Q: What does r²SCAN+rVV10 give for originally adsorbate-free Si(111) in the (2×2) adatom/rest-atom reconstruction, with 10.4 Cl nm⁻² added by adsorption (1.53 nm² surface cell) (remark: a rebuilt layer, which a real surface needn't reach)?
A: The mean Bader charge of added Cl bonded to 1 Si is -0.75 e and the mean Cl-Si bond length for added Cl bonded to 1 Si is 2.056 Å.